Calculated properties

| crystal | space group | system | functional | magnetic moment of Li [μB] | relaxation volume [Å³] | shortest Li-Zr distance [Å] |
|---|---|---|---|---|---|---|
| Zr | P6₃/mmc | Li interstitial (Liᵢ) | r²SCAN | 0 | 13.3 | 2.33 |